Calculated properties

GGA-PBEsol predicts that the orthorhombic copper diselenide(010) surface (12.2 Å thick) has an electron work function of 5.1 eV.
WC predicts that Ti₆TaNbSi₈ in Cmmm has an average DOS within approximately ±0.4 eV of the Fermi level of 0.589 states/eV per atom.